First-principles data

## Sr5Ge3 (space group I4/mcm, No. 140)
HSE06 with spin–orbit coupling results
intrinsic Seebeck coefficient along the a axis at 300 K: 61 μV K⁻¹
intrinsic Seebeck coefficient along the a axis at 600 K: 26 μV K⁻¹
intrinsic Seebeck coefficient along the a axis at 900 K: -13 μV K⁻¹
thermoelectric power of the undoped crystal parallel to the c axis at 300 K: -35 μV K⁻¹
thermoelectric power of the undoped crystal parallel to the c axis at 600 K: -37 μV K⁻¹
thermoelectric power of the undoped crystal parallel to the c axis at 900 K: -33 μV K⁻¹